{"compound": "NbSiC₂", "space_group": "Pmn2₁, no. 31", "system": "neutral carbon-site vacancy (next to 3 Nb and 1 Si), 32-site supercell, all Δμ = 0 relative to the elemental phases", "method": "r2SCAN meta-GGA", "E_f [eV]": 1.1}
{"compound": "Ta₃W₂", "space_group": "I4/mmm, no. 139", "system": "neutral tantalum-site vacancy (8-fold site), 25-site supercell, μ_W at the W-rich limit", "method": "r2SCAN meta-GGA", "E_f [eV]": 5.1}
{"compound": "Sn₂Se₃ (tin sesquiselenide)", "space_group": "R3̄m, no. 166", "system": "neutral tin self-interstitial, 35-site supercell, μ_Sn at the Sn-rich limit", "method": "r²SCAN+D3(BJ)", "E_f [eV]": 1.1}
{"compound": "Sr₃Zn₂Sn₂", "space_group": "Immm, no. 71", "system": "neutral strontium-site vacancy (12-fold site), 35-site supercell, all Δμ = 0 relative to the elemental phases", "method": "HSE06 hybrid DFT", "remark": "doubtful: it includes the strain energy of another functional's geometry", "E_f [eV]": 3.1}
{"compound": "Sc6PdSi2", "space_group": "P31m", "system": "neutral Sc vacancy (11-fold site), 27-atom cell, from the pure elements", "method": "HSE06 hybrid DFT", "remark": "doubtful: it includes the strain energy of another functional's geometry", "E_f [eV]": 1.7}
{"compound": "AgZn₅", "space_group": "P6̄2m, no. 189", "system": "neutral boron interstitial, 36-site supercell, μ_Zn at the Zn-rich limit", "method": "DFT (PBEsol)", "remark": "doubtful", "E_f [eV]": 2.8}
{"compound": "Ti₆TaSiC₄", "space_group": "P6̄m2, no. 187", "system": "neutral carbon-site vacancy (site 1 of 2), 48-site supercell, all Δμ = 0 relative to the elemental phases", "method": "MS-PBEl", "remark": "doubtful: it includes the strain energy of another functional's geometry", "E_f [eV]": 2.2}
{"compound": "ScNi2Si", "space_group": "P63/mmc", "system": "neutral Sc vacancy, 32-atom cell, from the pure elements", "method": "HSE06 hybrid DFT", "remark": "doubtful: it includes the strain energy of another functional's geometry", "E_f [eV]": 4.5}
{"compound": "Mg₃Zn₄S₂Se₅", "space_group": "R3m, no. 160", "system": "neutral magnesium-site vacancy (next to 1 S and 3 Se), 42-site supercell, all Δμ = 0 relative to the elemental phases", "method": "SOGGA11", "remark": "doubtful: it includes the strain energy of another functional's geometry", "E_f [eV]": 5.2}
{"compound": "Y6SnP2S3", "space_group": "P-1", "system": "neutral S-on-P antisite, 36-atom cell, from the pure elements", "method": "optPBE-vdW", "remark": "doubtful: it includes the strain energy of another functional's geometry", "E_f [eV]": -0.8}
{"compound": "PdAu₃Cu₂In₃", "space_group": "P6̄2m, no. 189", "system": "neutral nitrogen interstitial, 27-site supercell, all Δμ = 0 relative to the elemental phases", "method": "r2SCAN meta-GGA", "E_f [eV]": 2.2}
{"compound": "Ba₂PdZn₃Ga₄", "space_group": "P4̄m2, no. 115", "system": "neutral gallium-on-zinc antisite defect (4-fold site), 30-site supercell, all Δμ = 0 relative to the elemental phases", "method": "r2SCAN meta-GGA", "E_f [eV]": -0.4}
{"compound": "UOSe (uranium oxyselenide)", "space_group": "P4/nmm, no. 129", "system": "neutral uranium-site vacancy, 24-site supercell, all Δμ = 0 relative to the elemental phases", "method": "HSE06 hybrid DFT", "remark": "doubtful: it includes the strain energy of another functional's geometry", "E_f [eV]": 9.5}
{"compound": "BaAuAl₂Ge", "space_group": "I4mm, no. 107", "system": "neutral germanium-site vacancy, 25-site supercell, all Δμ = 0 relative to the elemental phases", "method": "HSE06 hybrid DFT", "remark": "doubtful: it includes the strain energy of another functional's geometry", "E_f [eV]": 2.1}
{"compound": "ordered Zr₀.₅Ti₀.₅GeTe", "space_group": "P4mm, no. 99", "system": "neutral zirconium-on-titanium antisite defect, 24-site supercell, all Δμ = 0 relative to the elemental phases", "method": "DFT (PBEsol)", "E_f [eV]": -0.6}
{"compound": "Tl₂Cu₂ZrS₄", "space_group": "C2/m, no. 12", "system": "neutral sulfur-site vacancy (3-fold site), 27-site supercell, all Δμ = 0 relative to the elemental phases", "method": "DFT (PBEsol)", "E_f [eV]": 3.1}
{"compound": "ordered RuCl₂.₅I₀.₅", "space_group": "Amm2, no. 38", "system": "neutral chlorine-site vacancy (site 3 of 3), 32-site supercell, all Δμ = 0 relative to the elemental phases", "method": "HSE06 hybrid DFT", "remark": "doubtful: it includes the strain energy of another functional's geometry", "E_f [eV]": 2.0}
{"compound": "SrCu₃", "space_group": "C2/m, no. 12", "system": "neutral nitrogen interstitial, 36-site supercell, μ_Sr at the Sr-rich limit", "method": "DFT (PBEsol)", "E_f [eV]": -0.4}
{"compound": "Cs3Rb2CuSb2", "space_group": "R-3m", "system": "neutral Cs vacancy (next to 4 Cs, 3 Cu, 4 Rb and 3 Sb), 32-atom cell, from the pure elements", "method": "r²SCAN+rVV10", "remark": "doubtful: it includes the strain energy of another functional's geometry", "E_f [eV]": 1.4}
{"compound": "Cu₂MnGeS₄", "space_group": "Pmn2₁, no. 31", "system": "neutral germanium-on-manganese antisite defect, 32-site supercell, all Δμ = 0 relative to the elemental phases", "method": "vdW-DF", "remark": "doubtful: it includes the strain energy of another functional's geometry", "E_f [eV]": 2.0}
{"compound": "ordered In₀.₂₅Ga₀.₇₅As₀.₅Sb₀.₅", "space_group": "Cmm2, no. 35", "system": "neutral arsenic-on-antimony antisite defect, 32-site supercell, all Δμ = 0 relative to the elemental phases", "method": "mBEEF", "remark": "doubtful: it includes the strain energy of another functional's geometry", "E_f [eV]": -0.5}
{"compound": "Ba₂SnTe₃", "space_group": "P3̄m1, no. 164", "system": "neutral tellurium-site vacancy (next to 6 Ba), 24-site supercell, all Δμ = 0 relative to the elemental phases", "method": "DFT-LDA", "remark": "doubtful: it includes the strain energy of another functional's geometry", "E_f [eV]": 4.8}
{"compound": "ScHf₅N₅", "space_group": "P1̄, no. 2", "system": "neutral nitrogen self-interstitial, 33-site supercell, all Δμ = 0 relative to the elemental phases", "method": "BEEF-vdW", "remark": "doubtful: it includes the strain energy of another functional's geometry", "E_f [eV]": -3.3}
{"compound": "CdGa₄Bi₄S", "space_group": "Cm, no. 8", "system": "neutral lithium interstitial, 30-site supercell, all Δμ = 0 relative to the elemental phases", "method": "HSE06 hybrid DFT", "remark": "doubtful: it includes the strain energy of another functional's geometry", "E_f [eV]": -0.5}
{"compound": "MgSc₄PtCu₂", "space_group": "R3̄m, no. 166", "system": "neutral scandium-site vacancy (8-fold site), 32-site supercell, all Δμ = 0 relative to the elemental phases", "method": "DFT (PBEsol)", "E_f [eV]": 1.6}
{"compound": "TiCoAl", "space_group": "Cmcm", "system": "neutral Al vacancy, 36-atom cell, from the pure elements", "method": "BEEF-vdW", "remark": "doubtful: it includes the strain energy of another functional's geometry", "E_f [eV]": 3.0}
{"compound": "TaWO4", "space_group": "Cm", "system": "neutral W-on-Ta antisite, 36-atom cell, from the pure elements", "method": "r2SCAN meta-GGA", "remark": "doubtful: it includes the strain energy of another functional's geometry", "E_f [eV]": 1.0}
{"compound": "GaAl₃N₃Sb", "system": "neutral antimony-site vacancy in a sheet, 32-site supercell, all Δμ = 0 relative to the elemental phases", "method": "DFT (PBEsol)", "E_f [eV]": 0.4}
{"compound": "TiNbGaC", "space_group": "P-6m2", "system": "neutral Ga vacancy (next to 6 Ga and 6 Ti), 32-atom cell, from the pure elements", "method": "SevenNet-l3i5 (machine-learned potential)", "E_f [eV]": 2.3}
{"compound": "Nb₃Ru₇Ir₂", "space_group": "P4̄m2, no. 115", "system": "neutral ruthenium-site vacancy (site 1 of 4), 48-site supercell, all Δμ = 0 relative to the elemental phases", "method": "r²SCAN+D3(BJ)-ATM", "E_f [eV]": 2.5}
{"compound": "Ga₄B₃As₇", "space_group": "Cm, no. 8", "system": "neutral arsenic-site vacancy (site 6 of 7), 42-site supercell, all Δμ = 0 relative to the elemental phases", "method": "optB88-vdW", "remark": "doubtful: it includes the strain energy of another functional's geometry", "E_f [eV]": 1.3}
{"compound": "Rb2ScAgF6", "space_group": "Fm-3m", "system": "neutral Rb vacancy, 30-atom cell, from the pure elements", "method": "PET-OMat-S (machine-learned potential)", "E_f [eV]": 4.4}